DFT results

Crystal & Symmetry & Method & Result \\
\hline
tetragonal Ba2CaPd4Sn3 & P-4m2 & r²SCAN & width of hyperbolic range 0.00 eV; mean interband ε2 from 800 to 2500 nm 31 \\
orthorhombic Tl2PbPaCl8 & Pmmm & HSE & calculated least direct gap 3.09 eV \\